{"formula": "trigonal LaSn2", "sg": "P-3m1, #164", "xc": "DFT-PBEsol", "D_calc [g/cm³]": 7.176, "mean NN distance [angstrom]": 3.043, "cell length a [angstrom]": 4.891, "c [angstrom]": 4.204, "average distance from the La site to its 6 nearest neighbors [angstrom]": 3.338}
{"formula": "orthorhombic Zr2NbCo6Sn3", "sg": "Immm, #71", "xc": "DFT-r2SCAN", "D_calc [g/cm³]": 9.024, "mean NN distance [angstrom]": 2.664, "cell length a [angstrom]": 4.403, "cell parameter along the b axis [angstrom]": 6.234, "c [angstrom]": 13.21, "average distance from the Nb site to its 8 nearest neighbors [angstrom]": 2.646}
{"formula": "Ni5AuPd2", "sg": "Cmmm", "xc": "DFT-r2SCAN", "D_calc [g/cm³]": 11.48, "mean NN distance [angstrom]": 2.548, "cell length a [angstrom]": 5.313, "cell parameter along the b axis [angstrom]": 7.173, "c [angstrom]": 5.340, "avg. distance from Ni to its 12 NNs [angstrom]": 2.616}
{"formula": "rhombohedral SrBi2Ga2O7", "sg": "R32, #155", "xc": "DFT-r2SCAN", "D_calc [g/cm³]": 6.048, "mean NN distance [angstrom]": 1.938, "cell length a [angstrom]": 5.493, "c [angstrom]": 23.87, "average distance from the Ga site to its 4 nearest neighbors [angstrom]": 1.839}
{"formula": "ScSb3Se2Te4", "sg": "R3m", "xc": "r2SCAN+D3(BJ)", "D_calc [g/cm³]": 5.980, "mean NN distance [angstrom]": 2.928, "cell length a [angstrom]": 4.147, "c [angstrom]": 60.32, "average distance from the Sc site to its 6 nearest neighbors [angstrom]": 2.859}
{"formula": "AuSbF6", "sg": "R-3", "xc": "DFT-PBEsol", "D_calc [g/cm³]": 5.207, "mean NN distance [angstrom]": 1.987, "cell length a [angstrom]": 5.512, "c [angstrom]": 15.73, "average distance from the Au site to its 6 nearest neighbors [angstrom]": 2.449}
{"formula": "cubic ScZrRuRh", "sg": "F-43m, #216", "xc": "DFT-r2SCAN", "D_calc [g/cm³]": 8.335, "mean NN distance [angstrom]": 2.802, "cell length a [angstrom]": 6.472, "average distance from the Rh site to its 8 nearest neighbors [angstrom]": 2.802}
{"formula": "cubic Hg3Te2I2", "sg": "I2_13, #199", "xc": "DFT-r2SCAN", "D_calc [g/cm³]": 7.080, "mean NN distance [angstrom]": 2.868, "cell length a [angstrom]": 10.14, "average distance from the I site to its 3 nearest neighbors [angstrom]": 3.252, "measured": "Hg3Te2I2 (monoclinic, C2/c): density 7.508 g/cm³ (calculated from X-ray cell)"}
{"formula": "InGa3PSb2As", "sg": "Pmm2", "xc": "DFT-HSE06", "D_calc [g/cm³]": 5.271, "mean NN distance [angstrom]": 2.514, "cell length a [angstrom]": 4.223, "cell parameter along the b axis [angstrom]": 8.405, "c [angstrom]": 5.977, "avg. distance from As to its 4 NNs [angstrom]": 2.531}
{"formula": "monoclinic AgCdI3", "sg": "C2/m, #12", "xc": "DFT-PBEsol", "D_calc [g/cm³]": 5.781, "mean NN distance [angstrom]": 2.805, "cell length a [angstrom]": 18.65, "cell parameter along the b axis [angstrom]": 4.368, "c [angstrom]": 8.662, "angle β between the conventional lattice vectors a and c [°]": 101.9}
{"formula": "orthorhombic Zr4C3O", "sg": "Cmmm, #65", "xc": "DFT-r2SCAN", "D_calc [g/cm³]": 6.744, "mean NN distance [angstrom]": 2.317, "cell length a [angstrom]": 6.647, "cell parameter along the b axis [angstrom]": 9.348, "c [angstrom]": 3.304, "average distance from the Zr site to its 6 nearest neighbors [angstrom]": 2.342}
{"formula": "KLi2Sb", "sg": "Fm-3m", "xc": "DFT-PBEsol", "D_calc [g/cm³]": 3.204, "mean NN distance [angstrom]": 3.087, "cell length a [angstrom]": 7.128, "average distance from the K site to its 8 nearest neighbors [angstrom]": 3.087}
{"formula": "orthorhombic Bi2O3", "sg": "Fdd2, #43", "xc": "DFT-PBEsol", "D_calc [g/cm³]": 6.534, "mean NN distance [angstrom]": 2.140, "cell length a [angstrom]": 3.590, "cell parameter along the b axis [angstrom]": 22.12, "c [angstrom]": 11.93, "average distance from the Bi site to its 3 nearest neighbors [angstrom]": 2.145, "measured": "Bi2O3 (α (bismite), P21/c): density 9.371 g/cm³ (X-ray)"}
{"formula": "monoclinic Rb2CaCd2Te4", "sg": "C2/m, #12", "xc": "DFT-r2SCAN", "D_calc [g/cm³]": 4.748, "mean NN distance [angstrom]": 3.064, "cell length a [angstrom]": 17.35, "cell parameter along the b axis [angstrom]": 4.609, "c [angstrom]": 8.754, "angle β between the conventional lattice vectors a and c [°]": 109.0}
{"formula": "trigonal YScAg2Ge2", "sg": "P3m1, #156", "xc": "DFT-r2SCAN", "D_calc [g/cm³]": 6.878, "mean NN distance [angstrom]": 2.719, "cell length a [angstrom]": 4.405, "c [angstrom]": 7.110, "Ag-site bond distance averaged over the first neighbor shell [angstrom]": 2.714}
{"formula": "monoclinic BaSr2LaO4", "sg": "Cm, #8", "xc": "DFT-r2SCAN", "D_calc [g/cm³]": 5.936, "mean NN distance [angstrom]": 2.537, "cell length a [angstrom]": 12.31, "cell parameter along the b axis [angstrom]": 3.697, "c [angstrom]": 6.443, "angle β between the conventional lattice vectors a and c [°]": 100.5}